Simulation summary

When V5Al4 (space group I4/mmm) (+0.5% biaxial strain in the (110) plane) is calculated with MACE-MPA-0 (machine-learned potential), the cell volume per atom is 14.2 Å3/atom. When Ta2ReS2Se4 (space group P3m1) is calculated with rev-vdW-DF2, the cell volume per atom is 21.3 Å3/atom. We ran SevenNet-l3i5+D3(BJ) (machine-learned potential) on C16H10ZnN4O2 (space group P-1) and found that its cell volume per atom is 9.4 Å3/atom. When Hf2InTe4 (space group P2/m) is calculated with r2SCAN, the cell volume per atom is 33.9 Å3/atom.